We ran DFT-r2SCAN on Mg6Pd16Si7 (Fm-3m, No. 225) and found that its plasma frequency ωp is 3.03 eV, its vF,rms is 3.23 ×10⁵ m/s and its λ × ρ0 is 19.7 ×10⁻¹⁶ Ω m².
When Ba8SrAu5 (C2/m, No. 12) is calculated with DFT-r2SCAN, the plasma frequency ωp is 1.85 eV, the vF,rms is 3.02 ×10⁵ m/s, the λ × ρ0 is 46.1 ×10⁻¹⁶ Ω m², the minimum plasma frequency is 1.76 eV, the ħω_p (max) is 1.95 eV and the ρλ product along the best axis is 41.8 ×10⁻¹⁶ Ω m².
We ran DFT-r2SCAN on Ti6Ni16Si7 G-phase and found that its plasma frequency ωp is 1.86 eV, its vF,rms is 1.67 ×10⁵ m/s and its λ × ρ0 is 26.0 ×10⁻¹⁶ Ω m².
When NiV11O18 (P1, No. 1) is calculated with r2SCAN+U, the plasma frequency ωp is 0.85 eV, the vF,rms is 1.10 ×10⁵ m/s, the λ × ρ0 is 78.8 ×10⁻¹⁶ Ω m², the minimum plasma frequency is 0.78 eV, the ħω_p (max) is 0.94 eV and the ρλ product along the best axis is 64.8 ×10⁻¹⁶ Ω m².
We ran DFT-r2SCAN on ZrRuGa5 (P4/mmm) and found that its plasma frequency ωp is 5.33 eV, its vF,rms is 7.42 ×10⁵ m/s, its λ × ρ0 is 13.5 ×10⁻¹⁶ Ω m², its minimum plasma frequency is 4.87 eV, its ħω_p (max) is 5.55 eV and its ρλ product along the best axis is 12.2 ×10⁻¹⁶ Ω m².
When LiPa9O20 (P-1, No. 2) is calculated with DFT-r2SCAN, the plasma frequency ωp is 0.71 eV, the vF,rms is 0.82 ×10⁵ m/s, the λ × ρ0 is 87.9 ×10⁻¹⁶ Ω m², the minimum plasma frequency is 0.58 eV, the ħω_p (max) is 0.87 eV and the ρλ product along the best axis is 63.0 ×10⁻¹⁶ Ω m².
We ran DFT-r2SCAN on Sr2Pd4SnAs3 (P-4m2, No. 115) and found that its plasma frequency ωp is 4.31 eV, its vF,rms is 5.27 ×10⁵ m/s, its λ × ρ0 is 14.6 ×10⁻¹⁶ Ω m², its minimum plasma frequency is 3.69 eV, its ħω_p (max) is 4.59 eV and its ρλ product along the best axis is 13.1 ×10⁻¹⁶ Ω m².
We ran DFT-r2SCAN on Ta5Fe3 (P63/mcm) and found that its plasma frequency ωp is 2.42 eV, its vF,rms is 1.97 ×10⁵ m/s, its λ × ρ0 is 17.9 ×10⁻¹⁶ Ω m², its minimum plasma frequency is 2.02 eV, its ħω_p (max) is 3.07 eV and its ρλ product along the best axis is 12.2 ×10⁻¹⁶ Ω m².
When Mg3Ti2Al18 (Fd-3m) is calculated with DFT-r2SCAN, the plasma frequency ωp is 2.88 eV, the vF,rms is 3.91 ×10⁵ m/s and the λ × ρ0 is 26.4 ×10⁻¹⁶ Ω m².
When CaIn2Sb2 (R-3m, No. 166) is calculated with r2SCAN+rVV10, the plasma frequency ωp is 0.95 eV, the vF,rms is 5.43 ×10⁵ m/s, the λ × ρ0 is 305 ×10⁻¹⁶ Ω m², the minimum plasma frequency is 0.77 eV, the ħω_p (max) is 1.22 eV and the ρλ product along the best axis is 205 ×10⁻¹⁶ Ω m².
We ran r2SCAN+rVV10 on SrLaPt (Pmmn, No. 59) and found that its plasma frequency ωp is 3.23 eV, its vF,rms is 4.43 ×10⁵ m/s, its λ × ρ0 is 22.3 ×10⁻¹⁶ Ω m², its minimum plasma frequency is 2.62 eV, its ħω_p (max) is 3.74 eV and its ρλ product along the best axis is 17.7 ×10⁻¹⁶ Ω m².
We ran DFT-r2SCAN on Mg2Cu3Al (P6_3/mmc, No. 194) and found that its plasma frequency ωp is 5.43 eV, its vF,rms is 8.05 ×10⁵ m/s, its λ × ρ0 is 14.3 ×10⁻¹⁶ Ω m², its minimum plasma frequency is 5.02 eV, its ħω_p (max) is 6.17 eV and its ρλ product along the best axis is 10.9 ×10⁻¹⁶ Ω m².